r2SCAN predicts that the recoil ejection of H from the surface of silicon (100) (clean p(2×2) asymmetric-dimer starting surface, HF uptake 3.4 nm⁻²) (H atom 0.08 Å below the topmost atom, with 1 H-Si bond to the surface, recoil along the outward surface normal, 1.18 nm² cell, 0 K) has a hydrogen–silicon bond length to the surface before the kick of 1.49 Å and a Bader effective charge of the struck hydrogen atom before momentum transfer of -0.59 e.